{"compound": "dicalcium cuprate", "space_group": "Immm, orthorhombic", "method": "MACE-MPA-0 (machine-learned potential)", "formation energy [eV atom⁻¹]": -2.31}
{"compound": "Ta5C3", "space_group": "P63/mcm", "method": "PBE", "remark": "doubtful: it includes the strain energy of another functional's geometry", "formation energy [eV atom⁻¹]": 0.11}
{"compound": "TaZnNdPbO6", "space_group": "F-43m, cubic", "method": "PBE", "formation energy [eV atom⁻¹]": -2.22}
{"compound": "magnesium metasilicate", "space_group": "Imm2, orthorhombic", "system": "Imm2 before geometry optimization", "experiment": "MgSiO3 (enstatite, Pbca): formation enthalpy = -1545.6 kJ/mol, or -3.2038 eV/atom (298 K, assessed for consistency with phase equilibria)", "method": "PBE", "remark": "doubtful: it includes the strain energy of another functional's geometry", "formation energy [eV atom⁻¹]": -2.54}
{"compound": "SnMoS4", "space_group": "Cm", "method": "optB88-vdW", "formation energy [eV atom⁻¹]": -0.48}
{"compound": "YIr5", "space_group": "P6/mmm", "method": "MACE-MPA-0 (machine-learned potential)", "formation energy [eV atom⁻¹]": -0.26}
{"compound": "FeCoCTe", "space_group": "Pmn21, orthorhombic", "method": "PBEsol", "formation energy [eV atom⁻¹]": 0.35}
{"compound": "TiMo2TaS8", "space_group": "Pmm2", "method": "LDA", "remark": "doubtful: it includes the strain energy of another functional's geometry", "formation energy [eV atom⁻¹]": -1.24}
{"compound": "R-diniobium pentoxide", "space_group": "C2/m, monoclinic", "experiment": "Nb2O5 (phase not stated): formation enthalpy = -463.2 kcal/mol (298 K)", "method": "PBE+D3(BJ)", "formation energy [eV atom⁻¹]": -2.56}
{"compound": "cubic perovskite caesium lead chloride", "method": "vdW-DF-cx", "formation energy [eV atom⁻¹]": -1.81}
{"compound": "ordered Zn0.75Hg0.25S0.25Te0.75", "space_group": "P3m1, trigonal", "method": "PET-OMat-S (machine-learned potential)", "formation energy [eV atom⁻¹]": -0.40}
{"compound": "NiCoRuSi6", "space_group": "P3m1, trigonal", "method": "LDA", "remark": "doubtful: it includes the strain energy of another functional's geometry", "formation energy [eV atom⁻¹]": -0.47}
{"compound": "Y2NClI2", "space_group": "P-4m2", "method": "SevenNet-l3i5 (machine-learned potential)", "formation energy [eV atom⁻¹]": -1.13}
{"compound": "boron antimonide", "space_group": "P-6m2, hexagonal", "method": "rev-vdW-DF2", "formation energy [eV atom⁻¹]": 0.88}
{"compound": "MnZnTe2", "space_group": "Pmmm, orthorhombic", "method": "TPSS", "remark": "doubtful: it includes the strain energy of another functional's geometry", "formation energy [eV atom⁻¹]": -0.14}
{"compound": "KFe2P2", "space_group": "I4/mmm", "method": "MACE-MPA-0 (machine-learned potential)", "remark": "doubtful: it relaxed to a cell whose proportions differ from the given one's by over 8%", "formation energy [eV atom⁻¹]": -0.55}
{"compound": "PbCdLa3Ca3", "space_group": "R-3m, rhombohedral", "method": "MACE-MPA-0 (machine-learned potential)", "formation energy [eV atom⁻¹]": -0.22}
{"compound": "MgZnSSe", "space_group": "R3m", "method": "PBE", "formation energy [eV atom⁻¹]": -1.05}
{"compound": "Mo2TiWTe8", "space_group": "Cm, monoclinic", "method": "rev-vdW-DF2", "formation energy [eV atom⁻¹]": -0.27}
{"compound": "MoPAs", "space_group": "Cmc21, orthorhombic", "method": "r2SCAN", "formation energy [eV atom⁻¹]": -0.43}
{"compound": "lithium indium ditelluride", "space_group": "Imma, orthorhombic", "method": "MACE-MPA-0 (machine-learned potential)", "formation energy [eV atom⁻¹]": -0.52}
{"compound": "NbWSe4", "space_group": "Cmmm", "method": "r2SCAN", "remark": "doubtful: it includes the strain energy of another functional's geometry", "formation energy [eV atom⁻¹]": -0.42}
{"compound": "Hf3SrBa2O9", "space_group": "P-3m1, trigonal", "method": "PBEsol", "remark": "doubtful: it includes the strain energy of another functional's geometry", "formation energy [eV atom⁻¹]": -3.51}
{"compound": "MnPrGeO5", "space_group": "P-1, triclinic", "method": "PBE+U", "formation energy [eV atom⁻¹]": -2.68}
{"compound": "HgPbTe2", "space_group": "P3m1, trigonal", "method": "vdW-DF-cx", "formation energy [eV atom⁻¹]": -0.04}
{"compound": "ordered HfS0.75Se0.25Te", "space_group": "P3m1, trigonal", "method": "r2SCAN", "remark": "doubtful: it includes the strain energy of another functional's geometry", "formation energy [eV atom⁻¹]": -1.35}
{"compound": "potassium scandium tetrafluoride", "space_group": "I-4m2, tetragonal", "method": "r2SCAN", "remark": "doubtful: it includes the strain energy of another functional's geometry", "formation energy [eV atom⁻¹]": -3.70}
{"compound": "CdGeAs4C2", "space_group": "P-6m2", "method": "MACE-MPA-0 (machine-learned potential)", "formation energy [eV atom⁻¹]": 0.82}
{"compound": "ordered Mg0.2Zn0.8Se", "space_group": "R3m, rhombohedral", "method": "PBEsol", "formation energy [eV atom⁻¹]": -0.77}
{"compound": "WSnTe4", "space_group": "P-6m2, hexagonal", "method": "rev-vdW-DF2", "formation energy [eV atom⁻¹]": 0.05}
{"compound": "GeSi6C7", "space_group": "R3m, rhombohedral", "method": "LDA", "remark": "doubtful: it includes the strain energy of another functional's geometry", "formation energy [eV atom⁻¹]": 0.63}
{"compound": "AlGaSe3", "space_group": "Cm, monoclinic", "method": "PBEsol", "formation energy [eV atom⁻¹]": -0.62}